Computed values

According to hybrid DFT (HSE06), the (100) facet of BaGe2NiSn [I4mm] (9.1 Å slab) (remark: doubtful: it includes the strain energy of another functional's geometry) has a surface energy per unit area of 0.68 J m-2.
At the HISS+SOC level, the (100) facet of GeSbTa [P4/nmm] (5.6 Å slab) (remark: doubtful: it includes the strain energy of another functional's geometry) shows a surface energy per unit area of 1.83 J m-2.
According to PET-OMat-S (machine-learned potential), the (100) facet of ordered PbS0.2Se0.6Te0.2 [I4mm] (4.3 Å slab) has a surface energy per unit area of 0.16 J m-2.
According to revTPSS, the (11-20) facet of SeSn3Te2 [P-3m1] (4.4 Å slab) (remark: doubtful: it includes the strain energy of another functional's geometry) has a surface energy per unit area of 0.20 J m-2.
At the DFT (PBEsol) level, the (001) surface of PtSbSe [P213] (6.3 Å film) shows a surface energy per unit area of 0.65 J m-2.
According to DFT (PBEsol), the (100) facet of Ga5Mn2 [P4/mbm] (8.7 Å slab) has a surface energy per unit area of 1.36 J m-2.
According to DFT (r2SCAN), the (001) facet of CaCuO2 [Cmcm] (5.7 Å slab) has a surface energy per unit area of 1.26 J m-2.
According to r2SCAN+D3(BJ), the (100) facet of AgCu [P4/nmm] (8.5 Å slab) (remark: doubtful: it includes the strain energy of another functional's geometry) has a surface energy per unit area of 1.75 J m-2.
At the WC level, the (010) facet of Al2In3N2P3 [Imm2] (7.7 Å slab) (remark: doubtful: it includes the strain energy of another functional's geometry) shows a surface energy per unit area of 0.99 J m-2.
At the hybrid DFT (HSE06) level, the (110) facet of PRbS3 [Immm] (21.4 Å slab) shows a surface energy per unit area of 0.06 J m-2.
According to PET-OMat-S (machine-learned potential), the (11-20) facet of Cu2NiRh [R-3m] (7.7 Å slab) has a surface energy per unit area of 1.99 J m-2.
At the r2SCAN+D3(BJ) level, the (110) surface of Pd7Al3 [C2/m] (11.6 Å film) (remark: doubtful: it includes the strain energy of another functional's geometry) shows a surface energy per unit area of 2.20 J m-2.